We ran HSE06 on Cd2HgSe3 (space group I4/mmm, #139) (remark: doubtful: it includes the strain energy of another functional's geometry) and found that its formation energy is -0.4 eV per atom.
We ran HSE06 on hcp Sc (space group P63/mmc) and found that its calculated band gap is 0.0 eV. In the lab, Sc (P63/mmc) shows a band gap of 0 eV (a metal, no gap).
We ran r2SCAN on Mg2SnTe4 (space group I-42m) and found that its electron effective mass is 0.53 electron masses.
We ran rev-vdW-DF2 on MoNbSe4 (space group P-3m1, #164) (-1% axial strain in the [11-20] direction) and found that its volume is 21 Å³ per atom.